Calculated properties

Formula & Space group & System & Functional & Remark & Result \\
\hline
α-cristobalite SiO2(101) with 4.9 single silanols per nm² & - & band of the O-C stretch of CH3 bonded to O (the 3rd highest in wavenumber of 3 such; one mode per cell) at the reacting site after the step O-H* + Hf(OMe)4 → O-Hf(OMe)3* + MeOH, 1.6 nm² cell & r2SCAN+rVV10 & the product may have lower forms & avg. bond length (stretching bonds) 1.424 angstrom; longitudinal Cartesian force constant between the bonded atoms 20.5 eV/Å² \\
a single Mg adatom on Re(0001) & - & - & transition-state theory on r2SCAN+rVV10 & this method missed its lab check on barriers; only a scale, as the barrier is under 3 kT & adatom hop rate per path along the easy diffusion direction at 250 °C 2.4e+11 s⁻¹; adatom hop rate per path along the easy diffusion direction at 400 °C 4.2e+11 s⁻¹ \\
α-quartz GeO2 & - & Cu atom occupying a Ge lattice site (Cu_Ge) & DD-RSH-CAM & - & dNN(Cu–O) at q = +2 1.76 angstrom; distance of the Cu atom from the lattice site, charge +2 0.89 angstrom; dNN(Cu–O) at q = 0 1.80 angstrom; distance of the Cu atom from the lattice site, charge 0 0.44 angstrom; dNN(Cu–O) at q = -1 1.79 angstrom; distance of the Cu atom from the lattice site, charge -1 0.16 angstrom \\
beta-Si3N4 & P63/m & Ir atom occupying a Si lattice site (Ir_Si), charge -2, spin 1/2, about C1 symmetry, nucleus: Si with 4 N at 1.66 to 1.78 Å, 2.78 Å from the atom with the most spin & DD-PBE0 on HSE06 geometries & the ground state is unsure; the isotropic part lacks core polarization & Si-29 contact hyperfine constant 8.91 MHz; ²⁹Si anisotropic hyperfine parameter b (with A∥ = a + 2b) -1.73 MHz \\